First-principles data

crystal	symmetry	system	functional	energy of substitution [eV]
L11 PtPd	-	Cu_Pt defect, 1 in every 16 substituted	DFT-PBE	-0.1
tantalum lead sulfide TaPbS2	P6_3/mmc	Bi_Pb defect, 1 in every 8 substituted	PET-OMAD-S (machine-learned potential)	0.1